Simulation summary

Q: What does DD-r²SCAN give for a vacancy of Y in cubic Y2O3 (space group Ia-3) (on the Y site with 6 O neighbours at a mean 2.28 Å, net spin 3 μB at charge +2 and 2 μB at charge +1) (remark: the spin is unsure)?
A: The transition level above valence band (+2/+1) is 1.49 eV and the transition level below conduction band (+2/+1) is 5.33 eV.

Task: estimate the ωB97X-D3(BJ) result for the pre-reactive complex for the silylation reaction IrCl₃ + SiH₂Cl₂ → Ir(SiHCl₂)Cl₂ + HCl in the gas phase (triplet multiplicity).
Answer: entropy at 298 K and 1 bar relative to the separated reactants -167.4 J/(mol K), Ir-H distance (additional bond between the two reactants) 1.61 Å, Ir-H Mayer bond order (additional bond between the two reactants) 0.64, total Hirshfeld charge on the first reactant's atoms -0.06 e and net spin population on the first reactant's atoms 2.02

Q: What does harmonic transition-state theory on optB88-vdW//rev-vdW-DF2 give for the reaction Ni(iPr-amd)2* + H* → Ni(iPr-amd)* + HiPr-amd* on Ni/Si-terminated NiSi(010) (axes b < a < c) (HiPr-amd: N,N'-diisopropylacetamidine, iPr-amd: N,N'-diisopropylacetamidinate) (remark: the same calculation in rev-vdW-DF2 missed its lab check on barriers; the surface itself rearranges; the barrier may be far too high, as the path may not begin at the reactant's lowest pose; only an estimate, as no saddle converged)?
A: The log10 of the forward rate constant in s⁻¹ (200 °C, per site at unit coverages) is -0.2, the log10 of the forward rate constant in s⁻¹ (300 °C, per site at unit coverages) is 2.1 and the log10 of the forward rate constant in s⁻¹ (400 °C, per site at unit coverages) is 3.7.

Q: What does LDA give for Tm-doped antipolar orthorhombic Pbca ZrO₂ with 12.5% Tm on the cation sites and 3.12% charge-compensating O vacancies on the O sites (stress-free, Zr₂₈Tm₄O₆₂ SQS supercell, one configuration) (remark: not checked against measurements)?
A: The shortest edge of the pseudocubic cell is 5.040 Å, the middle edge of the pseudocubic cell is 5.077 Å and the longest edge of the pseudocubic cell is 5.201 Å.

Task: estimate the transition-state theory on r²SCAN+rVV10 result for the reaction Ti-O + CH3OH → Ti-OCH3 + H-O of one molecule with one Ti-O bond in TiO₂ (amorphous) (one bond chosen as representative, 1.97 Å long, coordination 6 O at the attacked Ti and 3 Ti at the leaving O, angles to the bond at that O 102° and 145°) (remark: not checked against measurements; a learned potential made the glass; other bonds change too; the search is unsure in glasses with a metal; includes the molecule's move from another atom, where it may react more easily; the attacked bond doesn't fully break; no tunnelling or back reaction).
Answer: log10 of the rate constant in s⁻¹ (once the molecule is beside the bond, 400 °C) 0.2 and log10 of the rate constant in s⁻¹ (once the molecule is beside the bond, 900 °C) 5.8

Q: What does optB86b-vdW on r²SCAN geometries give for cadmium diffusing by the vacancy mechanism in niobium disilicide (space group P6₂22, hexagonal) (on the Si sublattice, in a pair with one Si vacancy) (remark: the same calculation in r2SCAN missed its lab check)?
A: The activation energy of diffusion at a fixed vacancy concentration is 0.69 eV.

Q: What does HSE06-D3(BJ)//r²SCAN+rVV10 give for a neutral N atom on Ge's site in Ge(110) surface covered with adsorbed chlorine (1.36 nm² slab cell) (remark: r2SCAN+rVV10 missed its lab check; includes the strain of a crowded layer)?
A: The segregation energy from the sixth atomic layer to the third atomic layer (negative if favourable) is -0.27 eV, the segregation energy from the sixth atomic layer to the fourth atomic layer (negative if favourable) is -0.11 eV and the segregation energy from the sixth atomic layer to the top atomic layer, with that site's Cl gone to the gas as ½ Cl2 (negative if favourable) is -1.08 eV.

Task: estimate the r2SCAN result for an O atom (bonded to 1 In and 3 Ga; to 1 In and 2 Ga without the defect; 3.77 Å from the defect) at an O vacancy with two H 4.0 and 5.8 Å away (charge +2; as one H on metal and a hydroxyl; the missing O was bonded to 3 Ga; the metals nearest to the vacant site are Ga at 2.1 Å, Ga at 2.2 Å, Ga at 2.6 Å, Ga at 2.8 Å and Ga at 3.0 Å) in amorphous In-Ga oxide (In:Ga = 1:5) (remark: not checked against measurements; a learned potential made the glass; includes a lasting rearrangement of the glass; without the cell's charged background, about 0.2 eV higher per unit of positive charge; with the core hole its sign may differ).
Answer: initial-state O 1s binding-energy shift (relative to its element's mean in the defect-free film) 0.60 eV and initial-state O 1s binding-energy shift (relative to the same atom without the defect) 0.99 eV

Task: estimate the r²SCAN+rVV10 result for the band of the rock of CH3 bonded to Si (the 3rd highest in wavenumber of 4 such; one mode per cell) at the reacting site after the step N-H* + SiMe3(NMe2) → N-SiMe3* + HNMe2 on Si₃N₄ (amorphous, surface NH₂: 4.3 nm⁻², surface NH: 4.3 nm⁻²) (lateral cell size 1.2 nm²) (remark: such values missed their lab check in r2SCAN+rVV10; one small patch, and a learned potential made the glass; the product may have lower forms).
Answer: harmonic wavenumber 756 cm-1 and harmonic wavenumber with D in place of H 607 cm-1

Task: estimate the HSE06 result for an O vacancy with added NH near the interface of amorphous HfO2 on amorphous In2O3 (5.4 Å into the amorphous HfO2 from interface 1) (remark: one site in one model; a metastable level; the passivant doesn't stay bonded at the defect; the defect moves or rebonds away from this site; a nearby site is lower; a lower state of another sort isn't counted; includes a wider rearrangement of the stack; this method missed its lab check).
Answer: transition level above valence band of amorphous In2O3 (+2/+1) 1.98 eV

Task: estimate the r2SCAN result for decohesion between adjacent (0001) planes in hafnium metal (space group P6₃/mmc, hexagonal) (bulk interplanar distance at the cut d = 2.52 Å) (remark: r2SCAN probably overstates the clean faces' magnetism).
Answer: traction (at a rigid opening of 1.4 Å) 17.6 GPa, traction (at a rigid opening of 1.9 Å) 11.3 GPa, traction (at a rigid opening of 2.6 Å) 5.26 GPa and traction (at a rigid opening of 3.6 Å) 1.48 GPa

Q: What does PBEsol on HSE06 geometries give for the germanium-copper pair (Ge_Si–Cuᵢ) in elemental silicon (charge 0, spin 1/2, about C2v symmetry, nucleus: Si with 4 Si at 2.35 to 2.39 Å and 1 Cu at 2.42 Å, 2.42 Å from the atom with the most spin, mean of 2 alike) (remark: probably depends on the cell's size)?
A: The net spin on the atom (in its Voronoi cell) is 0.017 electrons.

Q: What does PBE0-D3(BJ)/SMD//B3LYP-D4 with no outer waters give for the aqueous conversion of [Zr(C9H6NO)(OH)3(H2O)] (distorted octahedral, singlet, ligand bound by 1 phenolic O and 1 ring N) to [Zr(C9H6NO)(OH)3(H2O)2] (octahedral, singlet, ligand bound by 1 phenolic O) (balanced by liquid water; ligand, in any protonation state: 8-hydroxyquinolinate) (remark: not checked against measurements)?
A: The standard Gibbs energy change at 25 °C is 30.3 kJ/mol.

Q: What does HSE06 give for a calcium-on-cadmium substitution (Ca_Cd) in wurtzite cadmium(II) selenide?
A: The only stable charge is 0.00 e.

Q: What does r2SCAN give for a single additional Pd atom in niobium diboride (space group P6/mmm, hexagonal) (kick-out configuration on an B site)?
A: The magnetic moment of Pd is 0 μB, the relaxation volume is 23.6 Å³ and the shortest Pd-B distance is 2.01 Å.

Q: What does rev-vdW-DF2 with HSE06 band edges give for an iodine-on-tellurium substitution (I_Te) in hexagonal molybdenum(IV) telluride (chemical potentials referenced to the elemental phases) (remark: not checked against measurements)?
A: The formation energy with Fermi level in mid gap is 0.72 eV and the most stable charge with Fermi level in mid gap is 1 e.

Task: estimate the r²SCAN+rVV10 result for a free-standing (100) film of 3 cation layers cut from α-PbO2-type (Pbcn) SnO2 (indexed on a 4.7 × 5.7 × 5.2 Å cell, bare) (remark: this method missed its lab check).
Answer: change from the bulk in the spacing between cation layers 1 and 2 (counted from the surface, mean of both faces) -1.4 %

Q: What does HSE06 on r²SCAN+rVV10 geometries give for tetragonal (P42/nmc) ZrO2 with Zn on 3.12% of the cation sites and compensating vacancies on 1.56% of the O sites (clamped to the polar phase's (001) plane at -2% biaxial strain, in its own lowest orientation, one quasi-random Zr31ZnO63 cell) (remark: the same calculation in r2SCAN+rVV10 missed its lab check)?
A: The energy relative to the polar Pca21 film is 10.9 meV per formula unit.

Q: What does RPBE ΔSCF on r²SCAN+rVV10 geometries give for a C atom (in C16H41HfN4, which has no bond to the surface; bonded to 2 H, N and C; C-N 1.50 Å, C-C 1.52 Å; one of 3 alike) of reacted Hf(NEt2)4 (turned into C16H41HfN4 (with H from the slab, with no bond to the surface)) on H-covered Ru(0001) (θ = 1 ML, fcc sites) (coverage 0.63 × 10¹⁴ cm⁻²) (remark: not checked against measurements; other products may be lower; the hole is probably overscreened in this small cell)?
A: The core-level C 1s binding-energy shift (relative to C bonded to 2 H, N and C in gaseous Hf(NEt2)4, a mean over 8 such atoms, after adding the adsorbate-free surface's work function) is 1.22 eV.

Task: estimate the r2SCAN result for the 102 O atoms in amorphous oxide with a metal composition of In:Ga:Zn = 2:3:1 (defect-free, melt-quenched sample 6) (remark: not checked against measurements; a learned potential made the glass).
Answer: mean initial-state O 1s binding-energy shift (of the 5 bonded to 2 Ga and 1 Zn, relative to the mean of all) 0.18 eV, mean initial-state O 1s binding-energy shift (of the 6 bonded to 3 Ga, relative to the mean of all) 0.35 eV, mean initial-state O 1s binding-energy shift (of the 19 bonded to 2 In and 1 Ga, relative to the mean of all) -0.16 eV, mean initial-state O 1s binding-energy shift (of the 5 bonded to 2 In and 2 Ga, relative to the mean of all) 0.28 eV, mean initial-state O 1s binding-energy shift (of the 7 bonded to 2 In, 1 Ga and 1 Zn, relative to the mean of all) 0.16 eV and mean initial-state O 1s binding-energy shift (of the 4 bonded to 3 In and 1 Ga, relative to the mean of all) -0.27 eV

Task: estimate the transition-state theory with Eckart tunneling on ωB97M-V//ωB97X-D3(BJ) result for the gas-phase protonolysis Al(CH₃CH(CH₃)O)(CH₃)F + HF → Al(CH₃CH(CH₃)O)F₂ + CH₄ (remark: this method missed its lab check on rates; overstated, as the saddle lies below the reactants).
Answer: log10 of the reaction probability per collision (100 °C, high-pressure limit) -2.2, log10 of the reaction probability per collision (200 °C, high-pressure limit) -2.6, log10 of the reaction probability per collision (300 °C, high-pressure limit) -2.8 and log10 of the reaction probability per collision (400 °C, high-pressure limit) -3.0

Task: estimate the LC-ωPBE-D3(BJ)/SMD//B3LYP-D4 result for the two-HF pathway for Si–N cleavage of the silicon nitride model cluster Si(NH₂)(OH)₂-NHSiH₃ in water (3 additional explicit water molecules, 1 M preassociated etchant, associative pathway) (remark: this method missed its lab check).
Answer: Gibbs energy of the reactant complex relative to the separated reactants (25 °C) -11.7 kJ/mol, Gibbs energy of the first transition state relative to the separated reactants (Si-F forms and H transfer, 25 °C) 9.6 kJ/mol, Gibbs energy of the first intermediate relative to the separated reactants (adduct, 25 °C) -39.3 kJ/mol, Gibbs energy of the second transition state relative to the separated reactants (2 H transfers, 25 °C) -17.9 kJ/mol, Gibbs energy of the second intermediate relative to the separated reactants (adduct, 25 °C) -54.4 kJ/mol and Gibbs energy of the product complex relative to the separated reactants (25 °C) -87.3 kJ/mol

Task: estimate the HISS result for La on Si's site near the interface of amorphous La2O3 on amorphous SiO2 (2.7 Å into the amorphous SiO2 from interface 1, at a site bonded to 4 O, Fermi level at the VBM of amorphous La2O3, against double hcp La and Si) (remark: one site in one model; includes a wider rearrangement of the stack; not converged with the cell's size; a hybrid's energy for a metal is a doubtful reference; not checked against measurements).
Answer: formation energy (charge -1) 2.70 eV

Task: estimate the ωB97X-D3(BJ) result for the gas-phase ligand exchange SiH(OCH3)3 + AlH3 → SiH2(OCH3)2 + AlH2(CH3O).
Answer: activation entropy at 298 K and 1 bar (from separated reactants, singlet path) -168.0 J/(mol K) and zero-point contribution to the activation enthalpy (from separated reactants, singlet path) 13.6 kJ/mol